Calculated properties

r²SCAN run on ThMgAs2 [R-3m] finished: crystal density = 6.80 g/cc, E_hull (compound itself excluded from the hull) = 75 meV atom⁻¹, E_coh per atom = 4.51 eV atom⁻¹